First-principles data

Calculations on rhombohedral MoTeSe (R3m) with Meep, on r2SCAN with the gap of HSE06 yield a wire-grid extinction ratio at 365 nm of 50.8 dB and a wire-grid transmittance at 365 nm of 60 %.